We ran HSE06 on MgPtNiZn [I-4m2] (remark: doubtful: it includes the strain energy of another functional's geometry) and found that its E_f is -0.57 eV/atom.
When Hf2ZrInC [P4/mmm] (on the lattice of Hf2TiInC) is calculated with r²SCAN, the ρλ along the c-axis is 26.27 10⁻¹⁶ Ω m².
We ran PET-OMAD-S (machine-learned potential) on K4Li4Te3Se [Pm] and found that its bulk modulus B is 22 GPa.
When tetragonal RbNa2SbO4 [I-42m] (+1% biaxial strain in the (001) plane) is calculated with HISS, the theoretical energy gap is 5.33 eV.
When trigonal Sn4Ge7Si [P3m1] (-2% biaxial strain in the (0001) plane) is calculated with BLYP, the mean atomic volume is 28.8 A^3/atom.
When TiTe [Pnma] is calculated with LDA, the density of states within about 0.4 eV of the Fermi energy is 0.799 states/eV per atom.
We ran PBEsol on ilmenite-type MnNiO3 and found that its E_f is -1.41 eV/atom.
We ran HSE06 on cubic MnGa [Pm-3m] and found that its magnetic moment per atom is 2.07 μB/atom.